First-principles data

Al₄AsSb₃ [P-43m], single As ↔ Sb site swap, charge: 0 by r²SCAN+rVV10 -> formation energy of a close antisite pair -0.13 eV
As₂CuSb [I-42d], single As ↔ Sb site swap, charge: 0 by r²SCAN+rVV10 -> formation energy of a close antisite pair 0.26 eV
Cd₂Hg₂MgSe₅ [I-4m2], single Cd ↔ Mg site swap, charge: 0 by r²SCAN+rVV10 -> formation energy of a close antisite pair 0.02 eV
AgHg₂InTe₄ [I-42m], single Ag ↔ Hg site swap, charge: 0 by r²SCAN+rVV10 -> formation energy of a close antisite pair 0.13 eV
fct CoPt, single Co ↔ Pt site swap, charge: 0 by DFT (r2SCAN) -> formation energy of a close antisite pair 0.51 eV
Ba2NF [R-3m], F and N on each other's sites, charge: 0 by DFT (r2SCAN) -> formation energy of a close antisite pair 0.85 eV
CaO₈Ti₄ [P-1], single Ca ↔ Ti site swap, charge: 0 by r²SCAN+U -> formation energy of a close antisite pair 1.83 eV
Ge₃Ru₂ [Pbcn], single Ge ↔ Ru site swap, charge: 0 by DFT (r2SCAN) -> formation energy of a close antisite pair 4.56 eV
ZnTa₂O₆ (zinc tantalate) [Pbcn], single Ta ↔ Zn site swap, charge: 0 by DFT (r2SCAN) -> formation energy of a close antisite pair 0.58 eV
calcium scandium germanate garnet, single Ca ↔ Sc site swap, charge: 0 by DFT (r2SCAN) -> formation energy of a close antisite pair 1.86 eV
CaO₅Sn₂ [P-1], single Ca ↔ Sn site swap, charge: 0 by DFT (r2SCAN) -> formation energy of a close antisite pair 1.04 eV
ScPt2In [Fm-3m], In and Sc on each other's sites, charge: 0 by DFT (r2SCAN) -> formation energy of a close antisite pair 0.67 eV